First-principles data

r2SCAN run on GaAlTe3 (#36) finished: net magnetic moment μ = 0.0 μB/atom
r2SCAN run on HfTeS (P-3m1) finished: net magnetic moment μ = 0.0 μB/atom